Calculated properties

At the hybrid DFT (HSE06) level, C incorporated on the Ga sublattice in RuGa3 (P4_2/mnm) (4c lattice site at (0, 0.5, 0) in reduced coordinates) (remark: further charges may be stable) shows a transition level above valence band (+1/0) of 0.80 eV and a transition level below conduction band (+1/0) of 0.00 eV.
According to DFT (r2SCAN), Mo on W's site next to a vacancy of S in 2H-WS2 (P63/mmc) has a transition level above valence band (0/-1) of 0.71 eV.